Calculated properties

Calculations on orthorhombic ZnHg4STe4 in Imm2 with r²SCANh yield a calculated band gap of 0.2 eV. Calculations on Pd4Ni in I4/mmm (+2% uniaxial strain along [110], other dimensions held) with MACE-MPA-0 (machine-learned potential) yield an energy relative to the unstrained cell of 3.426 meV/atom and a uniaxial stress, positive in tension of 3.682 GPa. Calculations on monoclinic Na2YBiO4 in P2/m with WC yield a formation energy of -2.3 eV per atom. Calculations on monoclinic Ta5Mo in C2/m with PET-OMat-S (machine-learned potential) yield a shear modulus (Hill average) of 47.82 GPa, a Young's modulus (Hill average) of 132.7 GPa, a Poisson's ratio (Hill average) of 0.387, a longitudinal speed of sound in a polycrystal of 4.089 km/s, a transverse speed of sound in a polycrystal of 1.754 km/s and an elastic Debye temperature of 225.9 K.